1. MgO (Fm-3m), interstitial H next to interstitial H, charge +1, spin 1/2, about D2h symmetry, nucleus: Mg with 6 O at 2.03 to 2.14 Å, 2.03 Å from the atom with the most spin, mean of 4 alike: HSE (remark: this charge is never the stable one; the isotropic part lacks core polarization) ²⁵Mg isotropic hyperfine coupling constant -2.24 MHz, anisotropic ²⁵Mg hyperfine coupling constant b (A∥ = a + 2b) -0.36 MHz